{"formula": "Cr3Si contact to ZnS(110)", "xc": "r²SCAN with HSE06 band edges", "remark": "this method failed a lab check: a barrier's change between two contacts on one III–V crystal; this method failed a lab check: a barrier's change between two nitrides or other such compounds on Si or Ge", "Schottky barrier to the conduction band [eV]": 1.55, "Schottky barrier to the valence band [eV]": 1.80}
{"formula": "film of rhombohedral KLaO2(0001) on cubic CeO2(111)", "xc": "r²SCAN+rVV10 with HSE06 band edges", "band offset VBM(KLaO2) − VBM(CeO2) [eV]": 1.97, "band offset CBM(KLaO2) − CBM(CeO2) [eV]": 3.62}
{"formula": "rhombohedral Ni3Se2(10-11)/rhombohedral Ba3V2O8(0001)", "xc": "r²SCAN+rVV10", "remark": "this method failed a lab check: work of separation", "work of separation [J/m²]": 0.337}
{"formula": "film of cubic BaSnO3(100) on monoclinic AlNbO4(001)", "xc": "r²SCAN+rVV10 with HSE06 band edges", "band offset VBM(BaSnO3) − VBM(AlNbO4) [eV]": 1.00, "band offset CBM(BaSnO3) − CBM(AlNbO4) [eV]": -1.53}
{"formula": "cubic KCl(100)/orthorhombic Si2CN4(100)", "xc": "r²SCAN+rVV10", "work of separation [J/m²]": 0.554, "shortest interatomic distance across the interface [Å]": 2.21, "interfacial dipole energy [eV]": -1.93}
{"formula": "interface of Al0.625Ga0.375N with GaN, (0001) orientation, at the in-plane lattice constant of Al0.625Ga0.375N", "xc": "HSE06 + spin-orbit coupling", "band offset CBM(GaN) − CBM(Al0.625Ga0.375N) [eV]": -0.756, "theoretical Eg(Al0.625Ga0.375N) [eV]": 4.61, "theoretical Eg(GaN) [eV]": 3.29}
{"formula": "Mo0.5W0.5S2/WSeS bilayer", "xc": "r²SCAN+rVV10", "binding energy Eb [meV Å⁻²]": 17.7, "interfacial distance [Å]": 3.38, "interface dipole potential step [eV]": 0.0165}
{"formula": "two-layer MgCl2 slab", "xc": "r²SCAN+rVV10", "work of separation [J/m²]": 0.170, "in-plane interlayer spring constant per unit area (k∥) [GPa/nm]": 9.55, "interlayer gap between outermost atomic planes [Å]": 3.12}
{"formula": "interface of In0.3125Ga0.6875As0.125Sb0.875 with AlAs0.3125Sb0.6875, (001) orientation, at the in-plane lattice constant of GaSb", "xc": "HSE06 + spin-orbit coupling", "band offset CBM(AlAs0.3125Sb0.6875) − CBM(In0.3125Ga0.6875As0.125Sb0.875) [eV]": 0.508, "band offset VBM(In0.3125Ga0.6875As0.125Sb0.875) − VBM(AlAs0.3125Sb0.6875) [eV]": 0.526, "theoretical Eg(In0.3125Ga0.6875As0.125Sb0.875) [eV]": 0.333, "theoretical Eg(AlAs0.3125Sb0.6875) [eV]": 1.37}
{"formula": "cubic BaTe(100)/orthorhombic Sr2Si(100)", "xc": "r²SCAN+rVV10", "work of separation [J/m²]": 0.726, "shortest interatomic distance across the interface [Å]": 3.17, "interfacial dipole energy [eV]": 0.432}
{"formula": "cubic GaN(100) with a cubic VN(100) overlayer", "xc": "r²SCAN+rVV10 with HSE06 band edges", "remark": "this method failed a lab check: a barrier's change between two metals on one substrate", "Schottky barrier to the conduction band [eV]": 1.09, "Schottky barrier to the valence band [eV]": 1.91}
{"formula": "cubic KMgF3(110)/orthorhombic Sr2In2O5(100)", "xc": "r²SCAN+rVV10", "work of separation [J/m²]": 1.01, "shortest interatomic distance across the interface [Å]": 1.98, "interfacial dipole energy [eV]": 1.55}
{"formula": "ZrNi2Be3", "sg": "Cmmm", "case": "(130) surface, no spin", "xc": "r2SCAN meta-GGA", "surface energy [J/m²]": 2.56}
{"formula": "TaSi2 contact to BP(001)", "xc": "r2SCAN meta-GGA", "specific interface energy γi [J/m²]": 1.92}
{"formula": "Be2 Fe6 H1", "sg": "Fm-3m", "case": "double counting: fixed, kelvin: 600", "xc": "r²SCAN+DMFT at 600 K with a fixed double counting", "spectral weight on magnetic ions normalised to the total at the poorer edge of the DMFT energy gap, assigned 0 if there is no gap or a broad band sets it [%]": 0.00}
{"formula": "cubic MgO(100)/cubic InP(100)", "xc": "r²SCAN+rVV10", "work of separation [J/m²]": 0.694, "shortest interatomic distance across the interface [Å]": 2.28, "interfacial dipole energy [eV]": -1.21}
{"formula": "Er2 Ir1 Ru1(212)", "sg": "P4/mmm", "xc": "r2SCAN meta-GGA", "work function [eV]": 3.39}
{"formula": "YPd2O4", "sg": "I41/a", "xc": "r2SCAN meta-GGA", "bulk modulus B0 [GPa]": 175}
{"formula": "film of tetragonal GdVO4(100) on tetragonal LuVO4(100)", "xc": "r²SCAN+rVV10 with HSE06 band edges", "remark": "4f levels left out", "band offset VBM(GdVO4) − VBM(LuVO4) [eV]": -0.193, "band offset CBM(GdVO4) − CBM(LuVO4) [eV]": -0.155}
{"formula": "hexagonal WN(10-10)/tetragonal PbF4(001)", "xc": "r²SCAN+rVV10", "shortest interatomic distance across the interface [Å]": 1.82, "interfacial dipole energy [eV]": -3.32}
{"formula": "ScZr2Ti2Os5", "sg": "P4/mmm", "xc": "r2SCAN meta-GGA", "magnetic moment [μ_B/atom]": 0.00}
{"formula": "interface of β-Al0.25In0.25Ga1.5O3 with β-Al1.25In0.25Ga0.5O3, (−201) orientation, at the in-plane lattice constant of β-AlIn0.5Ga0.5O3", "xc": "a dielectric-dependent hybrid + spin-orbit coupling", "band offset CBM(β-Al1.25In0.25Ga0.5O3) − CBM(β-Al0.25In0.25Ga1.5O3) [eV]": 0.614, "theoretical Eg(β-Al0.25In0.25Ga1.5O3) [eV]": 4.94, "theoretical Eg(β-Al1.25In0.25Ga0.5O3) [eV]": 5.83}
{"formula": "Cu1 Ga1 O4 Zn2", "sg": "Pmn2_1", "xc": "r2SCAN meta-GGA", "bulk modulus B0 [GPa]": 127}
{"formula": "P42/mnm SnO2(100) on F-43m GaAs(110)", "xc": "r²SCAN+rVV10 with HSE06 band edges", "band offset VBM(SnO2) − VBM(GaAs) [eV]": -3.18, "band offset CBM(SnO2) − CBM(GaAs) [eV]": -1.64}
{"formula": "Pt contact to CdSe(10-10)", "xc": "r²SCAN with HSE06 band edges", "remark": "this method failed a lab check: a barrier's change between two contacts on one III–V crystal; this method failed a lab check: a barrier's change between two nitrides or other such compounds on Si or Ge", "Schottky barrier to the conduction band [eV]": 0.150, "Schottky barrier to the valence band [eV]": 1.26, "observed": "Pt on CdSe: Schottky barrier for electrons 0.37 eV (298 K, vacuum-cleaved surface, photoresponse)"}
{"formula": "Bi1 La1 O12 Ta2 Y2", "sg": "P2/c", "xc": "DD-RSH-CAM with spin-orbit coupling", "theoretical band gap Eg [eV]": 4.04}
{"formula": "tetragonal La2BiO2(101)/monoclinic CaAl4O7(110)", "xc": "r²SCAN+rVV10", "shortest interatomic distance across the interface [Å]": 1.72, "interfacial dipole energy [eV]": -1.44}
{"formula": "tetragonal CaWO4(001)/tetragonal SrMoO4(001)", "xc": "r²SCAN+rVV10", "work of separation [J/m²]": 1.44, "shortest interatomic distance across the interface [Å]": 2.43, "interfacial dipole energy [eV]": 0.493}
{"formula": "cubic TbZn(100)/cubic SrO(100)", "xc": "r²SCAN+rVV10", "shortest interatomic distance across the interface [Å]": 2.36, "interfacial dipole energy [eV]": 2.68}
{"formula": "hexagonal WC(10-10)/cubic Rh(100), fit 2", "xc": "r²SCAN+rVV10", "work of separation [J/m²]": 5.18, "shortest interatomic distance across the interface [Å]": 1.98, "work function difference (WC minus Rh) [eV]": 0.345}
{"formula": "film of rhombohedral SmSI(0001) on hexagonal AlN(10-10)", "xc": "r²SCAN+rVV10 with HSE06 band edges", "remark": "4f levels left out", "band offset VBM(SmSI) − VBM(AlN) [eV]": -0.178, "band offset CBM(SmSI) − CBM(AlN) [eV]": -2.65}
{"formula": "interface of In0.5Al0.1875Ga0.3125As with Al0.0625Ga0.9375As0.125Sb0.875, (001) orientation, at the in-plane lattice constant of InP", "xc": "HSE06 + spin-orbit coupling", "band offset CBM(Al0.0625Ga0.9375As0.125Sb0.875) − CBM(In0.5Al0.1875Ga0.3125As) [eV]": 0.622, "band offset VBM(In0.5Al0.1875Ga0.3125As) − VBM(Al0.0625Ga0.9375As0.125Sb0.875) [eV]": -0.810, "theoretical Eg(In0.5Al0.1875Ga0.3125As) [eV]": 0.931, "theoretical Eg(Al0.0625Ga0.9375As0.125Sb0.875) [eV]": 0.743}